Compound  Space group  Case  Theory  Density of states N(E) averaged over approximately E_F ± 0.4 eV [states/eV per atom]
L21 AlNbRu₂  -  silver atom occupying a niobium lattice site, site fraction 1/8  HISS  0.216
Sc5Pd2Au  I4/mcm  neutral Sc-on-Au antisite, 32-atom cell  vdW-DF-C09  1.148